formula, symmetry, case, functional, remark, result
ilmenite sodium metabismuthate, "R3̄, rhombohedral", "donors: 10, acceptors: 10, bias: 0.3", "Kwant, on bands from r2SCAN with spin-orbit coupling", "or less, for an indirect gap, without phonons", peak forward tunnelling current -6 log₁₀ of A/cm²
Ag₃BiMg₂O₆, "R3̄c, rhombohedral", -, "Kwant, on bands from HSE06 with spin-orbit coupling", -, peak forward tunnelling current -2.7 log₁₀ of A/cm²; tunnelling resistance at zero bias 0.7 log₁₀ of Ω cm²; tunnelling current at a reverse bias of 0.3 V 0.7 log₁₀ of A/cm²
olivine-type GeInLiO₄, -, -, "Kwant, on bands from HSE06 with spin-orbit coupling", or less, peak forward tunnelling current -6 log₁₀ of A/cm²; tunnelling current at a reverse bias of 0.3 V -6 log₁₀ of A/cm²
Ca₃H₂Sn, "Cmcm, orthorhombic", -, "Kwant, on bands from HSE06 with spin-orbit coupling", -, peak forward tunnelling current 0.8 log₁₀ of A/cm²; tunnelling resistance at zero bias -2.6 log₁₀ of Ω cm²; tunnelling current at a reverse bias of 0.3 V 3.3 log₁₀ of A/cm²
BiGaO₃, "Pcca, orthorhombic", -, "Kwant, on bands from HSE06 with spin-orbit coupling", or less, peak forward tunnelling current -6 log₁₀ of A/cm²; tunnelling current at a reverse bias of 0.3 V -6 log₁₀ of A/cm²
Bi₂Sb₂Se₃Te₃, "R3m, rhombohedral", -, "Kwant, on bands from HSE06 with spin-orbit coupling", -, peak forward tunnelling current 6.5 log₁₀ of A/cm²; tunnelling resistance at zero bias -7.7 log₁₀ of Ω cm²; tunnelling current at a reverse bias of 0.3 V 7.38 log₁₀ of A/cm²